TiB₂ (titanium diboride) [P6/mmm], interstitial vanadium diffusion
functional: PBEsol on r2SCAN geometries
remark: not checked against measurements; may not be converged with the cell's size
solution energy at the highest saddle point, relative to bulk V: 10.61 eV

TaN [P-62m], Os migration by the interstitial mechanism
functional: RPBE on r2SCAN geometries
remark: not checked against measurements; may not be converged with the cell's size
solution energy at the highest saddle point, relative to bulk Os: 10.94 eV

HfB₂ (hafnium diboride) [P6/mmm], interstitial Al (Alᵢ) diffusion
functional: r2SCAN meta-GGA
remark: not checked against measurements; may not be converged with the cell's size
solution energy at the highest saddle point, relative to bulk Al: 13.62 eV